Calculations on the recoil ejection of SiCl3 from the surface of H-passivated Si(111) (initially one H per top-layer Si) with HCl added at a coverage of 5.2 nm⁻² (recoil group: whole SiCl3, direction: outward normal, surface attachment: 1 Si-Si bond, depth of group's Si below highest atom: 1.72 Å, cell: 1.15 nm², temperature: 0 K) with PBEsol on r2SCAN geometries (remark: the same calculation in r2SCAN missed its lab check on differences between elements' cohesive energies) yield a frozen-geometry removal energy E_rem of neutral SiCl3 of 3.21 eV.

With r2SCAN+rVV10 on r2SCAN geometries, we obtain for the recoil ejection of OH from the surface of hydroxylated α-Al2O3(1-102), with 4.1 terminal OH and 4.1 bridging OH per nm² (1.22 nm² cell, 0 K, initial velocity along the outward normal given to the whole OH unit, which is anchored by 1 O-Al bond and whose O sits 0.75 Å below the top atom) (remark: not checked against measurements) a frozen-geometry removal energy E_rem of neutral OH of 6.26 eV.

With RPBE on r2SCAN geometries, we obtain for the recoil ejection of F from the surface of (100)-oriented Si0.5Ge0.5 (2×1 reconstruction, starting termination of one H per dimer atom, subsequent HF uptake of 0.8 nm⁻²) (1.22 nm² slab at 0 K, F launched along the outward normal from 0.76 Å below the top atom, 1 bond to substrate Si) (remark: not checked against measurements) an E_removal (neutral F to infinite separation, unrelaxed) of 5.71 eV.

Calculations on the recoil ejection of HCl from the surface of α-cristobalite SiO2(101) with 4.9 single silanols per nm², then modified (added HCl: 3.7 per nm²) (kick along the outward normal to the group HCl as a whole, which has no covalent bonds to the surface and whose Cl is outermost, 1.63 nm² cell at 0 K) with r2SCAN+rVV10 on r2SCAN geometries (remark: not checked against measurements) yield a frozen-geometry removal energy E_rem of neutral HCl of 0.86 eV.

With r2SCAN+rVV10 on r2SCAN geometries, we obtain for the recoil ejection of Cl from the surface of Cl-modified TiN(100) (5.6 Cl nm⁻² added to the bare surface) (outward normal impulse on an outermost chlorine atom bound to 1 surface titanium atom, 0.71 nm² simulation cell at 0 K) (remark: not checked against measurements) an E_removal (neutral Cl to infinite separation, unrelaxed) of 4.40 eV.

Calculations on the recoil ejection of NH from the surface of β-Si3N4(0001) with 6.0 Cl and 6.0 NH per nm² (kick along the outward normal to the group NH as a whole, which has 2 N-Si bonds to the surface and whose N lies 1.88 Å below the highest atom, 1.50 nm² cell at 0 K) with r²SCAN (remark: not checked against measurements) yield a frozen-geometry removal energy E_rem of neutral NH of 7.39 eV.

With r²SCAN, we obtain for the recoil ejection of Cl from the surface of amorphous HfO2 with 6.7 OH per nm², then modified (OH replaced by Cl: 0.8 per nm²) (outward normal impulse on an outermost chlorine atom bound to 1 surface hafnium atom, 1.19 nm² simulation cell at 0 K) (remark: not checked against measurements; a learned potential made the glass) an E_removal (neutral Cl to infinite separation, unrelaxed) of 5.75 eV.

With r²SCAN, we obtain for the recoil ejection of N from the surface of bare NbN(100) surface (primary knock-on atom N in the topmost position, 5 N–Nb bonds to the slab, directed along the normal toward vacuum, 0.78 nm² cell, 0 K) (remark: not checked against measurements) an E_removal (neutral N to infinite separation, unrelaxed) of 7.18 eV.

Calculations on the recoil ejection of Mo from the surface of clean Mo(110) + 3.6 H/nm² (kick along the outward normal to the Mo atom, which has 10 Mo-Mo and 1 Mo-H bonds to the surface and lies 1.07 Å below the highest atom, 0.84 nm² cell at 0 K) with r²SCAN (remark: this method missed its lab check on differences between elements' cohesive energies) yield an E_removal (neutral Mo to infinite separation, unrelaxed) of 7.50 eV.

With RPBE on r2SCAN geometries, we obtain for the recoil ejection of Ga(OH) from the surface of rearranged form of amorphous InGaZnO4 with OH (kick along the outward normal to the group Ga(OH) as a whole, which has 3 Ga-O bonds to the surface and whose Ga lies 2.48 Å below the highest atom, 1.16 nm² cell at 0 K) (remark: not checked against measurements; a learned potential made the glass) a frozen-geometry removal energy E_rem of neutral Ga(OH) of 7.11 eV.